AlMoNiW₅ (space group No. 25) by DFT (r2SCAN) => speed of sound (shear waves, polycrystal) 3.086 km/s, Debye temperature (elastic) 415.5 K
Al₄Ni₃Pt (space group No. 139) by PET-OMat-S (machine-learned potential) => formation energy per atom -0.73 eV/atom
Co₃GeScU (space group No. 186) by hybrid DFT (HSE06) => electronic DOS in a window of about ±0.4 eV centered on the Fermi energy 0.494 states/eV per atom
BiMg₂Pd (space group No. 123), (110) slab, 9.3 Å film by DFT (r2SCAN) => ⟨d_NN⟩ 2.802 Å, slab thickness d between the centres of the outermost atoms 7.706 Å, min. internuclear distance 2.561 Å
ordered Mg₀.₂₅Cd₀.₅Hg₀.₂₅S (space group No. 6), neutral native mercury interstitial (Hgᵢ), 32-atom cell, from the pure elements by DFT (r2SCAN) => E_f 2.07 eV
HgZn2SSe2 (space group Cm), (010) surface, 6.0 Å film by hybrid DFT (HSE06) => surface energy 0.32 J m⁻²
LiNaTe (space group No. 62), (010) slab, 9.1 Å film by rSCAN (remark: doubtful: it includes the strain energy of another functional's geometry) => surface energy 0.42 J m⁻²
AgAsS (space group No. 62), arsenic-site bismuth (Bi_As), 1 in 8 by hybrid DFT (HSE06) => calculated largest E_g near the Fermi energy 0.588 eV, calculated electronic gap between occupied and empty levels 0.588 eV
Mg4Se3S (space group R3m) by HSEsol => calculated energy band gap 3.61 eV
Mg2CuAl (space group P63/mmc) by DFT (r2SCAN) => average volume per atom 17.3 Å³ per atom
Hf₆N₈Sc (space group No. 225), neutral boron interstitial (Bᵢ), 60-atom cell by WC (remark: doubtful) => electronic DOS in a window of about ±0.4 eV centered on the Fermi energy 0.180 states/eV per atom
AuAg5Zn6 (space group C2/m), (100) surface, 6.8 Å film by SG4 (remark: doubtful: the k-mesh, or the interpolation on it, may be too coarse) => work function Φ 4.53 eV